DFT (r2SCAN) gives a statistically disordered mixed crystal of Zn(Al$_x$Ga$_{1-x}$)$_2$O$_4$ (x = 0.625) [Fd$\bar{3}$m, no. 227] a mean nearest neighbour distances (Al–O) of 1.92 Å and a mean nearest neighbour distances (Ga–O) of 1.98 Å.
DFT (r2SCAN) gives a statistically disordered mixed crystal of Sr$_x$La$_{1-x}$Al$_4$ (x = 0.25) [I4/mmm, no. 139] a mean nearest neighbour distances (Sr–Al) of 3.47 Å and a mean nearest neighbour distances (La–Al) of 3.45 Å.
DFT (r2SCAN) predicts that a statistically disordered mixed crystal of Y$_6$W$_{0.25}$Te$_{0.75}$O$_{12}$ [R$\bar{3}$, no. 148] has a mean nearest neighbour distances (W–O) of 1.94 Å and a mean nearest neighbour distances (Te–O) of 1.95 Å.
DFT (r2SCAN) predicts that a statistically disordered mixed crystal of BaCaCuO$_3$ [Immm, no. 71] has a mean nearest neighbour distances (Ba–O) of 2.71 Å and a mean nearest neighbour distances (Ca–O) of 2.53 Å.
r2SCAN+rVV10 gives a statistically disordered mixed crystal of Ga$_x$In$_{1-x}$Sb (x = 0.244) [F$\bar{4}$3m, no. 216] a mean nearest neighbour distances (Ga–Sb) of 2.67 Å and a mean nearest neighbour distances (In–Sb) of 2.82 Å.
DFT (r2SCAN) predicts that a random alloy of Y3Ru0.25Rh0.75 [Pnma] has a mean nearest neighbour distances (Y–Ru) of 2.85 Å and a mean nearest neighbour distances (Y–Rh) of 2.85 Å.
r2SCAN+rVV10 predicts that a statistically disordered mixed crystal of Mo$_x$Zr$_{1-x}$S$_2$ (x = 0.85) [R3m, no. 160] has a mean nearest neighbour distances (Mo–S) of 2.41 Å and a mean nearest neighbour distances (Zr–S) of 2.53 Å.
DFT (r2SCAN) predicts that a statistically disordered mixed crystal of Al$_x$B$_{1-x}$As (x = 0.923) [F$\bar{4}$3m, no. 216] has a mean nearest neighbour distances (Al–As) of 2.45 Å and a mean nearest neighbour distances (B–As) of 2.17 Å.
DFT (r2SCAN) gives a statistically disordered mixed crystal of Nb$_3$Te$_{0.25}$Pt$_{0.75}$ [Pm$\bar{3}$n, no. 223] a mean nearest neighbour distances (Nb–Te) of 2.92 Å and a mean nearest neighbour distances (Nb–Pt) of 2.90 Å.
DFT (r2SCAN) predicts that a random alloy of Ni2Hf0.75Ta0.25Al [Fm-3m] has a mean nearest neighbour distances (Ni–Hf) of 2.63 Å and a mean nearest neighbour distances (Ni–Ta) of 2.54 Å.
DFT (r2SCAN) gives a statistically disordered mixed crystal of Au$_3$In$_{0.5}$Sc$_{0.5}$ [Pmmn, no. 59] a mean nearest neighbour distances (Au–In) of 2.96 Å and a mean nearest neighbour distances (Au–Sc) of 2.93 Å.
DFT (r2SCAN) predicts that a statistically disordered mixed crystal of Ru$_{1-x}$Ag$_x$ (x = 0.25) [P6$_3$/mmc, no. 194] has a mean nearest neighbour distances (Ru–Ru) of 2.70 Å, a mean nearest neighbour distances (Ru–Ag) of 2.78 Å and a mean nearest neighbour distances (Ag–Ag) of 2.73 Å.
r2SCAN+rVV10 predicts that a statistically disordered mixed crystal of Cu$_2$GeTe$_{0.733}$Se$_{2.267}$ [Imm2, no. 44] has a mean nearest neighbour distances (Cu–Te) of 2.53 Å, a mean nearest neighbour distances (Cu–Se) of 2.39 Å, a mean nearest neighbour distances (Ge–Te) of 2.62 Å and a mean nearest neighbour distances (Ge–Se) of 2.44 Å.
r2SCAN+U predicts that a statistically disordered mixed crystal of Ni$_{1.167}$Zn$_{1.833}$V$_2$O$_8$ [Cmce, no. 64] has a mean nearest neighbour distances (Ni–O) of 2.06 Å and a mean nearest neighbour distances (Zn–O) of 2.09 Å.
DFT (r2SCAN) gives a statistically disordered mixed crystal of Al$_x$Ti$_{1-x}$B$_2$ (x = 0.25) [P6/mmm, no. 191] a mean nearest neighbour distances (Al–B) of 2.37 Å and a mean nearest neighbour distances (Ti–B) of 2.38 Å.
DFT (r2SCAN) predicts that a statistically disordered mixed crystal of (Co$_x$Ru$_{1-x}$)$_2$MnSn (x = 0.25) [Fm$\bar{3}$m, no. 225] has a mean nearest neighbour distances (Co–Mn) of 2.66 Å, a mean nearest neighbour distances (Co–Sn) of 2.65 Å, a mean nearest neighbour distances (Ru–Mn) of 2.68 Å and a mean nearest neighbour distances (Ru–Sn) of 2.68 Å.
DFT (r2SCAN) gives a statistically disordered mixed crystal of (Y$_x$Sc$_{1-x}$)$_2$Si$_2$O$_7$ (x = 0.75) [C2/m, no. 12] a mean nearest neighbour distances (Y–O) of 2.27 Å and a mean nearest neighbour distances (Sc–O) of 2.15 Å.
DFT (r2SCAN) gives a random alloy of Pd2Si0.476As0.524 [P-62m] a mean nearest neighbour distances (Pd–Si) of 2.55 Å and a mean nearest neighbour distances (Pd–As) of 2.63 Å.
r2SCAN+U gives a random alloy of Mo0.25Ir0.75O2 [P42/mnm] a mean nearest neighbour distances (Mo–O) of 2.01 Å and a mean nearest neighbour distances (Ir–O) of 1.99 Å.
DFT (r2SCAN) gives a random alloy of Mg0.125Zn0.875SiN2 [Pna21] a mean nearest neighbour distances (Mg–N) of 2.07 Å and a mean nearest neighbour distances (Zn–N) of 2.05 Å.
DFT (r2SCAN) gives a statistically disordered mixed crystal of Cu$_3$Sb$_{0.625}$As$_{0.375}$S$_4$ [I$\bar{4}$2m, no. 121] a mean nearest neighbour distances (Sb–S) of 2.43 Å and a mean nearest neighbour distances (As–S) of 2.28 Å.
DFT (r2SCAN) predicts that a statistically disordered mixed crystal of Al$_x$Mn$_{1-x}$B$_2$ (x = 0.75) [P6/mmm, no. 191] has a mean nearest neighbour distances (Al–B) of 2.37 Å and a mean nearest neighbour distances (Mn–B) of 2.38 Å.
DFT (r2SCAN) gives a statistically disordered mixed crystal of Cu$_{1-x}$Au$_x$ (x = 0.508) [Fm$\bar{3}$m, no. 225] a mean nearest neighbour distances (Cu–Cu) of 2.71 Å, a mean nearest neighbour distances (Cu–Au) of 2.74 Å and a mean nearest neighbour distances (Au–Au) of 2.84 Å.
r2SCAN+rVV10 gives a statistically disordered mixed crystal of ZnTe$_{1-x}$S$_x$ (x = 0.622) [F$\bar{4}$3m, no. 216] a mean nearest neighbour distances (Zn–Te) of 2.59 Å and a mean nearest neighbour distances (Zn–S) of 2.36 Å.
DFT (r2SCAN) gives a statistically disordered mixed crystal of Ni$_3$Pt$_{0.5}$Al$_{0.5}$ [Pm$\bar{3}$m, no. 221] a mean nearest neighbour distances (Ni–Pt) of 2.55 Å and a mean nearest neighbour distances (Ni–Al) of 2.51 Å.
r2SCAN+rVV10 predicts that a random alloy of MgTe0.489Se0.511 [F-43m] has a mean nearest neighbour distances (Mg–Te) of 2.77 Å and a mean nearest neighbour distances (Mg–Se) of 2.59 Å.
DFT (r2SCAN) gives a statistically disordered mixed crystal of Pt$_x$Pd$_{1-x}$S (x = 0.25) [P4$_2$/m, no. 84] a mean nearest neighbour distances (Pt–S) of 2.34 Å and a mean nearest neighbour distances (Pd–S) of 2.35 Å.
r2SCAN+U predicts that a statistically disordered mixed crystal of (Fe$_x$Cr$_{1-x}$)$_2$O$_3$ (x = 0.25) [R$\bar{3}$c, no. 167] has a mean nearest neighbour distances (Fe–O) of 2.03 Å and a mean nearest neighbour distances (Cr–O) of 2.00 Å.
DFT (r2SCAN) predicts that a random alloy of Al0.875Ti0.125N [P63mc] has a mean nearest neighbour distances (Al–N) of 1.89 Å and a mean nearest neighbour distances (Ti–N) of 2.01 Å.
r2SCAN+U gives a statistically disordered mixed crystal of Sr$_2$V$_{0.625}$Ti$_{0.375}$O$_4$ [I4/mmm, no. 139] a mean nearest neighbour distances (V–O) of 1.94 Å and a mean nearest neighbour distances (Ti–O) of 1.96 Å.
DFT (r2SCAN) predicts that a statistically disordered mixed crystal of (Ag$_x$Cu$_{1-x}$)$_2$ZnSnS$_4$ (x = 0.1) [I$\bar{4}$2m, no. 121] has a mean nearest neighbour distances (Ag–S) of 2.50 Å and a mean nearest neighbour distances (Cu–S) of 2.30 Å.
DFT (r2SCAN) gives a random alloy of ZnSiAs0.219P1.781 [I-42d] a mean nearest neighbour distances (Zn–As) of 2.43 Å, a mean nearest neighbour distances (Zn–P) of 2.36 Å, a mean nearest neighbour distances (Si–As) of 2.34 Å and a mean nearest neighbour distances (Si–P) of 2.26 Å.